First-principles data

With HISS, we obtain for near-interfacial V_O defect containing 2 added H atoms, a-HfO2 on a-InGaZn4O7 (2.7 Å into the amorphous InGaZn4O7 from interface 1) (remark: one site in one model; shallow levels aren't counted; the passivant doesn't stay bonded at the defect) a stable charge state q for any EF in the a-InGaZn4O7 gap of 4 e.

With HSE06, we obtain for H_i near the a-Al2O3/a-InGaZn4O7 interface (4.0 Å into the amorphous Al2O3 from interface 1, bonded to 1 O at charge +1, bonded to 2 Al at charge -1) (remark: one site in one model; shallow levels aren't counted) a stable charge state q for any EF in the a-InGaZn4O7 gap of 1 e.